Calculated properties

With r2SCAN+rVV10, we obtain for a sheet of TiSnPtS₆ in R3 (thickness of 2 layers) a directionally averaged hole effective mass (harmonic mean) of 0.509 m_e.
Calculations on ordered Hg₀.₂Zn₀.₈S₀.₄Te₀.₆ in Cm with r2SCAN+SOC yield a directionally averaged hole effective mass (harmonic mean) of 0.219 m_e.
Calculations on a sheet of MgSnSi2O6 in R3 (2 layers) with rev-vdW-DF2 yield a directionally averaged hole effective mass (harmonic mean) of 8.839 m_e.
With r²SCAN, we obtain for RbNbI₆ in R3̄ (remark: doubtful) a directionally averaged hole effective mass (harmonic mean) of 0.688 m_e.
With HSE06, we obtain for Ra₂Mg₂SbPH₂ in Pm (remark: doubtful) a directionally averaged hole effective mass (harmonic mean) of 0.572 m_e.
With r²SCAN, we obtain for ordered PbS₀.₂Se₀.₆Te₀.₂ in Cm (remark: doubtful) a directionally averaged hole effective mass (harmonic mean) of 0.142 m_e.
With HSE06+D3, we obtain for CdI2-type SiS₂ (remark: doubtful: two programs disagree under rVV10) a directionally averaged hole effective mass (harmonic mean) of 0.455 m_e.
With r2SCAN+rVV10, we obtain for ordered AlSiTe₀.₅Se₀.₅ in P2/m a directionally averaged hole effective mass (harmonic mean) of 0.391 m_e, an arithmetic mean of the Voigt and Reuss shear moduli of 21.00 GPa, an E_VRH of 52.60 GPa, an energy of mixing ΔE_mix (reference states: AlSiTe and AlSiSe, both in space group R3̄m) of 1.931 meV atom⁻¹ and a Poisson's ratio (Voigt–Reuss–Hill average) of 0.253.
Calculations on a sheet of Sn2ZnO3 in Pmn21 (1 layer) with HSE06+D3(BJ) (remark: doubtful) yield a directionally averaged hole effective mass (harmonic mean) of 1.375 m_e.
Calculations on BeCd₄Se₂S₃ in C2 with r²SCAN yield a directionally averaged hole effective mass (harmonic mean) of 0.354 m_e, an arithmetic mean of the Voigt and Reuss shear moduli of 21.80 GPa, an E_VRH of 58.58 GPa, an energy of mixing ΔE_mix (reference states: BeCd₄Se₅ and BeCd₄S₅, both in space group I4̄) of 4.234 meV atom⁻¹, a Poisson's ratio (Voigt–Reuss–Hill average) of 0.343 and a longitudinal sound velocity vl (polycrystalline) of 4.307 km s⁻¹.
With HSE03, we obtain for Mg₂NiBr₆ in C2/m (remark: doubtful) a directionally averaged hole effective mass (harmonic mean) of 1.035 m_e.
Calculations on Sr₄Sb₂O in I4mm with AM05 yield a directionally averaged hole effective mass (harmonic mean) of 0.261 m_e.
Calculations on CsAgS₃ in C2/c with HSE06 yield a directionally averaged hole effective mass (harmonic mean) of 3.773 m_e.
With r²SCAN, we obtain for GeSbTe in Pnna a directionally averaged hole effective mass (harmonic mean) of 0.701 m_e.
Calculations on BeZnS2 in Pna21 with r²SCAN yield a directionally averaged hole effective mass (harmonic mean) of 0.579 m_e.
With HSE06, we obtain for ordered Sr₁.₅Ca₀.₅CuSb in P4̄m2 a directionally averaged hole effective mass (harmonic mean) of 0.088 m_e and an energy of mixing ΔE_mix (reference states: Sr₂CuSb and Ca₂CuSb, both in space group Fm3̄m) of 7.625 meV atom⁻¹.
With HSE06, we obtain for hexagonal La2O3 in P-3m1 (remark: doubtful) a directionally averaged hole effective mass (harmonic mean) of 1.616 m_e.
With PBEsol+D3(BJ), we obtain for Br₂ICl in C2/m a directionally averaged hole effective mass (harmonic mean) of 1.293 m_e.
With r²SCAN, we obtain for Ba₂CaB₂Se₅S in P1 a directionally averaged hole effective mass (harmonic mean) of 0.668 m_e and an energy of mixing ΔE_mix (reference states: Ba₂CaB₂S₆ and Ba₂CaB₂Se₆, both in space group C2/m) of 1.499 meV atom⁻¹.
With HLE16, we obtain for ordered Mg₀.₄Cd₀.₂Zn₀.₄Se in R3m a directionally averaged hole effective mass (harmonic mean) of 0.708 m_e.
With GGA-PBEsol, we obtain for PbAl₂TiO₆ in C2/c a directionally averaged hole effective mass (harmonic mean) of 1.439 m_e.
With r2SCAN-L, we obtain for GaAl2P2Sb in Cm (remark: doubtful) a directionally averaged hole effective mass (harmonic mean) of 0.423 m_e.
With PBEsol+SOC, we obtain for CoSb₂O₆ in P3̄1m (remark: not the ground state; doubtful: the gap is so narrow that the bands may be inverted) a directionally averaged hole effective mass (harmonic mean) of 6.434 m_e.
Calculations on ordered InSbTe₀.₅S₂.₅ in Cm with rVV10 (remark: doubtful) yield a directionally averaged hole effective mass (harmonic mean) of 0.584 m_e.
Calculations on Cu2Al2Se2TeS in P1 with LDA yield a directionally averaged hole effective mass (harmonic mean) of 0.343 m_e.
With mTASK, we obtain for Hf₂SnS₄Se₂ in Cm a directionally averaged hole effective mass (harmonic mean) of 0.581 m_e.
With GGA-PBEsol, we obtain for Cs₂MgSn in Cmcm (remark: doubtful) a directionally averaged hole effective mass (harmonic mean) of 0.673 m_e.
With SCAN+rVV10, we obtain for GeTiO₄ in Pmmm a directionally averaged hole effective mass (harmonic mean) of 1.651 m_e.
In experiments on Sb2Te3 (trigonal, R-3m), the hole mass is 0.34 m_e (density-of-states). With MS-B86bl, we obtain for Sb₂Te₃ in Fdd2 (remark: doubtful: it relaxed to a cell whose proportions differ from the given one's by over 8%) a directionally averaged hole effective mass (harmonic mean) of 0.148 m_e.
With LDA, we obtain for SrCaSCl₂ in P2/m a directionally averaged hole effective mass (harmonic mean) of 0.970 m_e.
With r²SCAN, we obtain for Ba₂Cu₂HfS₅ in C2/m a directionally averaged hole effective mass (harmonic mean) of 0.627 m_e.
With r²SCAN, we obtain for Cs₈AgAuBr₆ in Immm (remark: doubtful) a directionally averaged hole effective mass (harmonic mean) of 2.372 m_e.